Crystal, Space group, Theory, Remark, Total energy with respect to the F-43m-ordered phase [meV atom⁻¹]
LiNbCoAl, P4₂/mmc, PBEsol+SOC, doubtful: it includes the strain energy of another functional's geometry, 228.6
AuSnSb, P4₂22, DFT (PBEsol), doubtful, 16.33
MgZnC, P4₂/mmc, RPA@r2SCAN, -, 75.09
RuFeCoGa, P42/mmc, MACE-MPA-0 (machine-learned potential), -, 14.75
ZrIrCuAl, P4₂/mmc, WC, doubtful: it includes the strain energy of another functional's geometry, 72.96
KBaHgSb, P4/nmm, N12-SX, doubtful: it includes the strain energy of another functional's geometry, 3.762
ScNbMnFe, P4/nmm, DFT (r2SCAN), doubtful: it includes the strain energy of another functional's geometry, -28.95
CaTiIrAl, P4/nmm, PET-OMAD-S (machine-learned potential), -, 57.79
LiScPdGe, P4/nmm, PET-OMat-S (machine-learned potential), -, 214.7